Computed values

Q: What does DFT (r2SCAN) give for Al2AsSb in P-4m2?
A: The hole mass (harmonic mean over directions) is 0.221 m_e, the shear modulus (Hill average) is 37.86 GPa, the Young's modulus (Hill average) is 95.00 GPa, the elastic constant C11 is 122.1 GPa and the elastic constant C12 is 24.47 GPa.

Q: What does DFT (r2SCAN) give for TiSiC2 in Cm ((001) plane strained biaxially by +2.4%, remaining dimensions unchanged)?
A: The hole mass (harmonic mean over directions) is 1.008 m_e.

Task: estimate the PBE+D3(BJ) result for LiAlS2 in R3m (constrained to the LiAlSe2 lattice) (remark: doubtful).
Answer: hole mass (harmonic mean over directions) 1.016 m_e

Q: What does rSCAN give for InGa2PAs2 in Imm2 (-1% (001) biaxial strain)?
A: The hole mass (harmonic mean over directions) is 0.131 m_e.

Q: What does DFT (PBEsol) give for ScGaAl2O6 in Cm (remark: doubtful)?
A: The hole mass (harmonic mean over directions) is 3.581 m_e.

Q: What does DFT (PBEsol) give for stannite CuZn2GaS4 (-1% [001] uniaxial strain)?
A: The hole mass (harmonic mean over directions) is 0.401 m_e.

Task: estimate the DFT (PBEsol) result for YAlB2N4 in P3m1.
Answer: hole mass (harmonic mean over directions) 0.775 m_e

Q: What does PBE+D3(BJ) give for In2Ga2SSe3 in P3m1 ((0001) plane strained biaxially by +2%, remaining dimensions unchanged)?
A: The hole mass (harmonic mean over directions) is 0.316 m_e, the energy relative to the unstrained cell is 5.887 meV/atom and the mean in-plane stress, positive in tension is 1.828 GPa.

Task: estimate the mBJ result for GeSi2 in Cm (at 4 GPa).
Answer: hole mass (harmonic mean over directions) 0.250 m_e

Task: estimate the DFT (r2SCAN) result for an isolated sheet of TiBr2 (+1.2% uniaxial strain along the shortest lattice vector) (remark: doubtful: the gap is so narrow that the bands may be inverted).
Answer: hole mass (harmonic mean over directions) 2.276 m_e

Task: estimate the DFT (LDA) result for GeSi2O6 in C2 (+2.4% [001] uniaxial strain) (remark: doubtful).
Answer: hole mass (harmonic mean over directions) 3.694 m_e

Q: What does r2SCAN+D3(BJ) give for In8TeSSe6 in Cm ((100) plane strained biaxially by +1.6%, remaining dimensions unchanged)?
A: The hole mass (harmonic mean over directions) is 0.209 m_e.

Q: What does DFT (PBEsol) give for P2Se5 in Fdd2 (-2.4% (100) biaxial strain)?
A: The hole mass (harmonic mean over directions) is 0.743 m_e, the energy relative to the unstrained cell is 3.064 meV/atom and the mean in-plane stress, positive in tension is -0.610 GPa.

Q: What does DFT (PBE) give for Y2ScInN4 in R3m (-0.5% (11-20) biaxial strain)?
A: The hole mass (harmonic mean over directions) is 0.438 m_e, the energy relative to the unstrained cell is 0.813 meV/atom and the mean in-plane stress, positive in tension is -1.793 GPa.

Task: estimate the DFT (LDA) result for Pb4SSeTe2 in Pm (remark: doubtful).
Answer: hole mass (harmonic mean over directions) 0.136 m_e

Q: What does mBJ give for TiGeSiO6 in P2 (-1.2% uniaxial strain along [001]) (remark: doubtful)?
A: The hole mass (harmonic mean over directions) is 3.323 m_e.

Task: estimate the LDA+U result for anatase (TiO2) (+0.8% (100) biaxial strain).
Answer: hole mass (harmonic mean over directions) 1.450 m_e
When unstrained TiO2 (anatase, I41/amd) is measured, the hole mass is 0.8 m_e (298 K).

Q: What does PBE+D2 give for ZrCl4 in P2/c (at 6 GPa) (remark: doubtful)?
A: The hole mass (harmonic mean over directions) is 1.199 m_e.

Task: estimate the GFN1-xTB (tight binding) result for W2Mo2Se7Te in P3m1 (+2% biaxial strain in the (0001) plane).
Answer: hole mass (harmonic mean over directions) 0.611 m_e, energy relative to the unstrained cell 7.945 meV/atom and mean in-plane stress, positive in tension 3.196 GPa

Q: What does DFT (PBE) give for Ca2Zn5O7 in R3m?
A: The hole mass (harmonic mean over directions) is 0.915 m_e.

Q: What does DFT (PBEsol) give for HfTiSn2O8 in P3m1 (+1% uniaxial strain along [0001])?
A: The hole mass (harmonic mean over directions) is 2.969 m_e, the energy relative to the unstrained cell is 0.480 meV/atom and the uniaxial stress, positive in tension is 0.548 GPa.

Q: What does DFT (PBE) give for PbZn5S6 in P3m1 (constrained to the HgZn5S6 lattice)?
A: The hole mass (harmonic mean over directions) is 0.693 m_e.

Q: What does DFT (LDA) give for Al2PAs in P3m1?
A: The hole mass (harmonic mean over directions) is 0.321 m_e, the shear modulus (Hill average) is 44.20 GPa, the Young's modulus (Hill average) is 112.5 GPa, the elastic constant C11 is 150.2 GPa and the elastic constant C12 is 53.45 GPa.

Task: estimate the GLLB-SC result for cubic KCdF3 (P = 3 GPa) (remark: doubtful).
Answer: hole mass (harmonic mean over directions) 0.984 m_e